Simulation summary

With HSE06+D3, we obtain for CrO₅P (No. 62) a calculated band-gap energy of 3.40 eV.